With r2SCAN+rVV10, we obtain for the reaction C2H5* + H* → C2H6(g) (recombinative desorption) at an adatom and the nearest rest atom (N-C2H5 and Ga-H) on 2×2-reconstructed GaN(0001) with N adatoms and H termination outside the reaction site (1.05 nm² cell) (remark: the reference surface relaxed to a lower form) a Bader charge of the reacting Ga atom at the transition state of 1.43 e, a Bader charge of the reacting N atom at the transition state of -1.11 e, a Bader charge of the reacting H atom at the transition state of -0.28 e and a Bader charge of the reacting C atom at the transition state of -0.06 e.